LDA run on Cd7Se3Te4 (space group R3m), S substituting for Te (site 1 of 4), 1 in 12 (remark: doubtful: it includes the strain energy of another functional's geometry) finished: energy of substitution = -1.1 eV
r2SCAN+D3(BJ)-ATM+SOC run on Ba₂Hg (space group I4/mmm, No. 139) finished: N(E) within ~0.4 eV of E_F = 0.894 states/eV per atom